DFT results

Q: What does r²SCAN+rVV10 with HSE06 band edges give for a film of Bi(0001) on tetragonal zirconia-structured ZrO2(101)?
A: The electron barrier height is 1.65 eV.

Q: What does r²SCAN+rVV10 with HSE06 band edges give for Cu(111) on Li2O(110) (antifluorite structure)?
A: The electron barrier height is 3.69 eV.

Task: estimate the r²SCAN+rVV10 with HSE06 band edges result for P-6m2 WC(10-11) on Immm Rb2PtS2(011) (remark: this method failed a lab check: a barrier's change between two metals on one substrate).
Answer: electron barrier height 0.60 eV and hole barrier height 1.81 eV

Task: estimate the r²SCAN with HSE06 band edges result for the Pt3In/In2AsP(001) metal-semiconductor junction (remark: this method failed its lab check).
Answer: electron barrier height 0.18 eV and hole barrier height 0.57 eV